Simulation summary

According to r2SCAN+rVV10 on rescaled r2SCAN geometries, an interstitial O atom in Ta2C (P-3m1) (ground-state site, O source gas: O2) (remark: not checked against measurements) has a solution energy (without zero-point energy) of -2.38 eV and a solution energy (with zero-point energy from r2SCAN) of -2.31 eV.
According to PBEsol on rescaled RPBE geometries, an interstitial Ar atom in Co (Fm-3m) (ferromagnetic, most stable site, Ar taken from Ar gas) (remark: not checked against measurements; the small cell strains the interstitial, raising its energy) has a solution energy (without zero-point energy) of 10.69 eV and a solution energy (with zero-point energy from RPBE) of 10.75 eV.
According to PBEsol on rescaled r2SCAN geometries, the V_Hf–C complex in HfN (Fm-3m) (C (1 N neighbours), off-lattice host N, energy incl. vacancy formation, C delivered from CH4 with H2 released, μ_Hf = pure Hf) (remark: not checked against measurements) has a solution energy (without zero-point energy) of 6.95 eV and a solution energy (with zero-point energy from r2SCAN) of 6.45 eV.
According to RPBE on r2SCAN geometries, Ir replacing C in TiC (Fm-3m) (remark: not checked against measurements) has a solution energy (against bulk Ir and diamond) of 5.45 eV.
According to r2SCAN on r2SCAN+rVV10 geometries, one He atom in a-Y2Si2O7 (deepest energy well in a single cell, centered 2.51 Å from the closest atom of the undisturbed matrix, with a closest contact of 2.54 Å between He and O) (remark: not checked against measurements; a learned potential made the glass) has a solution energy (from the free gas, negative if bound) of 0.09 eV.
According to PBEsol on r2SCAN geometries, La replacing Nb in NbSi2 (P6_222) (remark: not checked against measurements) has a solution energy (against bulk La and bulk Nb) of 4.11 eV.
At the PBEsol on r2SCAN geometries level, Rh on Ti's site in TiTaN2 (I41/amd) (an ordered alloy) (remark: not checked against measurements) shows a solution energy (against bulk Rh and bulk Ti) of 5.05 eV.
According to r2SCAN+rVV10 on r2SCAN geometries, an extra Mo atom in amorphous CaMgSi2O6 (charge 0, mean over cells' lowest sites) (remark: not checked against measurements; a learned potential made the glass) has a solution energy (against bulk Mo) of 3.46 eV and a solution energy (against a free Mo atom) of -2.52 eV.